Computed values

triclinic C₁₆H₁₂N₂S (P1̄) was studied in r2SCAN+rVV10, where its theoretical bandgap equals 3.05 eV.

Within r2SCAN, ErAuPb (F-43m) is found to have an intensity reflection coefficient at 450 nm of 54 %, an intensity reflection coefficient at 550 nm of 57 %, an intensity reflection coefficient at 633 nm of 57 % and an intensity reflection coefficient at 650 nm of 57 %.